{"formula": "U₆Co₁₂Ge₄C", "sg": "Im3̄m, #229", "xc": "r2SCAN meta-GGA", "U–C nearest-neighbor distance [Å]": 2.47, "Co–Ge nearest-neighbor distance [Å]": 2.50}
{"formula": "Rb₅EuMo₄O₁₆", "sg": "P2/m, #10", "xc": "r2SCAN meta-GGA", "Mo–O nearest-neighbor distance [Å]": 1.73, "Eu–O nearest-neighbor distance [Å]": 2.31, "Rb–O nearest-neighbor distance [Å]": 2.72}
{"formula": "CrMnRh4Ga2", "sg": "P4/mmm", "xc": "r2SCAN meta-GGA", "Cr–Rh nearest-neighbor distance [Å]": 2.59, "Rh–Ga nearest-neighbor distance [Å]": 2.59, "Mn–Rh nearest-neighbor distance [Å]": 2.62}
{"formula": "SrMg2Hf2O7", "sg": "I4/mmm", "xc": "r2SCAN meta-GGA", "Hf–O nearest-neighbor distance [Å]": 2.03, "Mg–O nearest-neighbor distance [Å]": 2.08, "Sr–O nearest-neighbor distance [Å]": 2.92}
{"formula": "CH3O3", "sg": "P21/c", "xc": "r²SCAN+rVV10", "H–O nearest-neighbor distance [Å]": 0.98, "C–O nearest-neighbor distance [Å]": 1.23}
{"formula": "BaAl₃Ge", "sg": "I4mm, #107", "xc": "r2SCAN meta-GGA", "nearest-neighbour Al–Al distance [Å]": 2.67, "Al–Ge nearest-neighbor distance [Å]": 2.69, "Ba–Ge nearest-neighbor distance [Å]": 3.50}
{"formula": "Yb₂SiO₄(CO₃)", "sg": "P1̄, #2", "xc": "r2SCAN meta-GGA", "C–O nearest-neighbor distance [Å]": 1.28, "Si–O nearest-neighbor distance [Å]": 1.61, "Yb–O nearest-neighbor distance [Å]": 2.20}
{"formula": "BaCeNiS₃", "sg": "Cmcm, #63", "xc": "r2SCAN meta-GGA", "Ni–S nearest-neighbor distance [Å]": 2.29, "Ce–S nearest-neighbor distance [Å]": 2.72, "Ba–S nearest-neighbor distance [Å]": 3.14}
{"formula": "TiPtCu", "sg": "I4mm, #107", "xc": "r2SCAN meta-GGA", "Ti–Pt nearest-neighbor distance [Å]": 2.65, "Pt–Cu nearest-neighbor distance [Å]": 2.66}
{"formula": "VMn₄Co₁₀Si₅", "sg": "R3̄m, #166", "xc": "r2SCAN meta-GGA", "Co–Si nearest-neighbor distance [Å]": 2.38, "V–Co nearest-neighbor distance [Å]": 2.39, "Mn–Co nearest-neighbor distance [Å]": 2.41}
{"formula": "EuRhSiN", "sg": "P4/nmm, #129", "xc": "r2SCAN meta-GGA", "Si–N nearest-neighbor distance [Å]": 1.71, "Rh–Si nearest-neighbor distance [Å]": 2.35, "Eu–N nearest-neighbor distance [Å]": 2.40}
{"formula": "V₂O₃(SeO₃)₂", "sg": "P2₁/c, #14", "xc": "r2SCAN meta-GGA", "V–O nearest-neighbor distance [Å]": 1.56, "Se–O nearest-neighbor distance [Å]": 1.68}
{"formula": "TlLa₇Cl₁₂", "sg": "R3̄, #148", "xc": "r²SCAN+rVV10", "La–Cl nearest-neighbor distance [Å]": 2.89, "Tl–La nearest-neighbor distance [Å]": 3.08}
{"formula": "K₂PaNpO₆", "sg": "Fm3̄m, #225", "xc": "r2SCAN meta-GGA", "Np–O nearest-neighbor distance [Å]": 2.14, "Pa–O nearest-neighbor distance [Å]": 2.17, "K–O nearest-neighbor distance [Å]": 3.05}
{"formula": "Ta₄MoCr", "sg": "P4/mmm, #123", "xc": "r2SCAN meta-GGA", "Ta–Cr nearest-neighbor distance [Å]": 2.70, "Ta–Mo nearest-neighbor distance [Å]": 2.75}
{"formula": "CeAgSn", "sg": "P63mc", "xc": "r2SCAN meta-GGA", "Ag–Sn nearest-neighbor distance [Å]": 2.84, "Ce–Ag nearest-neighbor distance [Å]": 3.18}
{"formula": "Rb₂CrAgH₆", "sg": "P3̄m1, #164", "xc": "r2SCAN meta-GGA", "Cr–H nearest-neighbor distance [Å]": 1.76, "Ag–H nearest-neighbor distance [Å]": 2.11, "Rb–H nearest-neighbor distance [Å]": 3.03}
{"formula": "Mg4Rh5Zn", "sg": "P4/mmm", "xc": "r2SCAN meta-GGA", "Rh–Zn nearest-neighbor distance [Å]": 2.60, "Mg–Rh nearest-neighbor distance [Å]": 2.67}
{"formula": "ScAu₆Zn₅", "sg": "Cmmm, #65", "xc": "r2SCAN meta-GGA", "Au–Zn nearest-neighbor distance [Å]": 2.67, "Sc–Au nearest-neighbor distance [Å]": 2.81}
{"formula": "MoIr₂Si₃", "sg": "Pmc2₁, #26", "xc": "r2SCAN meta-GGA", "Ir–Si nearest-neighbor distance [Å]": 2.36, "Mo–Si nearest-neighbor distance [Å]": 2.50}
{"formula": "SrIrPd₂Al₄", "sg": "R3̄m, #166", "xc": "r2SCAN meta-GGA", "Ir–Al nearest-neighbor distance [Å]": 2.54, "Pd–Al nearest-neighbor distance [Å]": 2.57, "Sr–Al nearest-neighbor distance [Å]": 3.34}
{"formula": "NiRh₂S₄", "sg": "Imma, #74", "xc": "r2SCAN meta-GGA", "Rh–S nearest-neighbor distance [Å]": 2.25, "Ni–S nearest-neighbor distance [Å]": 2.29}
{"formula": "RhIr2B2", "sg": "P21/m", "xc": "r2SCAN meta-GGA", "Rh–B nearest-neighbor distance [Å]": 2.11, "nearest-neighbour B–B distance [Å]": 2.14, "Ir–B nearest-neighbor distance [Å]": 2.16}
{"formula": "Sc₃Zn₃Al", "sg": "Imm2, #44", "xc": "r2SCAN meta-GGA", "Zn–Al nearest-neighbor distance [Å]": 2.50, "nearest-neighbour Zn–Zn distance [Å]": 2.53, "Sc–Zn nearest-neighbor distance [Å]": 2.86}